DFT results

r²SCAN shifted to the HSE06 gap predicts that tetragonal Ce2CdZnAs2O2 (space group #115) has a computed absorption onset energy minus bandgap of 0.33 eV, a direct optical absorption onset E_onset at 10 μm⁻¹ of 2.08 eV, an α_dir(589 nm) of 11 per μm and an ideal solar cell efficiency for a 0.5 μm thick absorber with direct absorption only of 21.9 %.